r2SCAN meta-GGA predicts that Ac2SeH4 (R-3m) has a K0 of 64 GPa.
N12 predicts that Pt2TiZrSi2 (P-4m2) has a theoretical E_gap of 0.95 eV.
WC gives In2Ba (Imma) a density of electronic states g(E) within roughly 0.4 eV on either side of the Fermi level of 0.344 states/eV per atom.
HSE06 hybrid DFT gives ZnTiGa2 (P4/mmm) an elastic stiffness c13 of 60.90 GPa, an elastic stiffness c33 of 226.2 GPa, an elastic stiffness c44 of 66.69 GPa, a VRH Poisson's ratio of 0.230, a longitudinal sound speed in the polycrystalline material of 5.542 km s⁻¹ and a transverse elastic wave velocity in the polycrystal of 3.284 km s⁻¹.